Simulation summary

PBEsol predicts that monoclinic TaTi3Hf2N6 (No. 8) has a Ta-site bond length averaged over the 6 nearest neighbours of 2.189 Å.
r2SCAN predicts that orthorhombic TaNb3O8 (No. 65) (lattice parameters set to Nb3VO8 values) (remark: doubtful) has a Ta-site bond length averaged over the 6 nearest neighbours of 1.993 Å.
PBE+D3(BJ) predicts that monoclinic Mo2Ta2Se7Te (No. 6) has a Ta-site bond length averaged over the 6 nearest neighbours of 2.633 Å.